{"compound": "Zn8S3Se4Te", "space_group": "Pm", "system": "Sb substituting for S (site 1 of 3), 1 in 6", "method": "RS-DDH", "calculated energy gap between occupied and unoccupied states [eV]": 0.000}